DFT results

Q: What does r²SCAN on r²SCAN+rVV10 geometries give for an N atom (in C9H24HfN3; bonded to 2 C and Hf; accepting an H bond from N; one of 3 alike) of the adsorbed product of the step N-H* + Hf(NEtMe)4 → N-Hf(NEtMe)3* + HNEtMe on β-Si3N4(0001) slab terminated by 6.0 NH2 and 6.0 NH per square nanometer of surface (adsorbed at a surface density of 0.67 × 10¹⁴ per cm²) (remark: the product may have lower forms)?
A: The Bader atomic charge q(N) in the electronic ground state is -1.30 e, the Bader charge on N in the core-hole state, including the charge of the hole is -1.20 e, the Bader electrons gained by the adsorbate upon core-hole creation (overestimates the charge transfer) is 0.16 and the CLS_max − CLS_min for N 1s over like atoms (initial state) is 0.29 eV.